At the r2SCAN meta-GGA level, interstitial Cl in PtSi in Pnma (remark: not checked against measurements; the crystal distorts easily, so it may depend on the cell; a host atom left its site as it relaxed) shows a relative formation energy of Cl (most stable site = 0) under extreme Pt-rich conditions, at which a native defect forms at no energy cost of 3.08 eV, a relative formation energy of Cl (most stable site = 0) under extreme Si-rich conditions, at which a native defect forms at no energy cost of 2.63 eV and a formation energy above that of the most favorable Cl site, for chemical potentials at the middle of their allowed range of 2.80 eV.
At the r2SCAN meta-GGA level, Cl on a lattice site in Ag in Fm-3m, cubic (remark: not checked against measurements) shows a site energy of Cl relative to its most favourable site, E_f − E_f,min of 0.00 eV.
At the DFT (PBEsol) level, Cl substituting for Al in an off-center position in LaAl₂ in Fd3̄m, cubic (remark: not checked against measurements) shows a relative formation energy of Cl (most stable site = 0) under extreme Al-rich conditions, at which a native defect forms at no energy cost of 2.01 eV, a relative formation energy of Cl (most stable site = 0) under extreme La-rich conditions, at which a native defect forms at no energy cost of 0.00 eV and a formation energy above that of the most favorable Cl site, for chemical potentials at the middle of their allowed range of 0.22 eV.
According to r2SCAN meta-GGA, off-center Cl on Ca's site in CaSi in Cmcm (remark: not checked against measurements) has a relative formation energy of Cl (most stable site = 0) under extreme Ca-rich conditions, at which a native defect forms at no energy cost of 4.39 eV, a relative formation energy of Cl (most stable site = 0) under extreme Si-rich conditions, at which a native defect forms at no energy cost of 0.00 eV and a formation energy above that of the most favorable Cl site, for chemical potentials at the middle of their allowed range of 1.81 eV.